First-principles data

Task: estimate the transition-state theory on rev-vdW-DF2//r2SCAN+rVV10 (no better than guessing on published processes) result for the initial uptake of bis(ethylcyclopentadienyl)ruthenium after the inhibitor trimethoxy(propyl)silane (100 Pa; a layer with a one-molecule gap in each cell wherever it stays) on bare Ru(0001) surface versus an amorphous Si3N4 surface with 4.3 NH2 per nm² and 4.3 NH per nm² (p_precursor = 10 Pa) (remark: this method missed its lab check on sticking probabilities; first steps on ideal surfaces, not a film's selectivity; one patch of a glass that a learned potential made; the slab has a lower form; this approach missed its lab check on selectivity; uptake on Si3N4 is rough).
Answer: lg of the substrate-to-substrate uptake rate ratio, Ru(0001) divided by Si3N4, T = 150 °C 24.3, lg of the substrate-to-substrate uptake rate ratio, Ru(0001) divided by Si3N4, T = 250 °C 20.7 and lg of the substrate-to-substrate uptake rate ratio, Ru(0001) divided by Si3N4, T = 350 °C 18.2